DFT results

amorphous SiO<sub>2</sub> surface bearing 4.1 OH groups per nm², 1-hexyne adsorbed, slab cell with a surface area of 1.45 nm² / rev-vdW-DF2//r2SCAN+rVV10 (remark: not checked against measurements; one patch of a glass that a learned potential made; the slab has a lower form) / molecular adsorption energy (negative if bound) -0.89 eV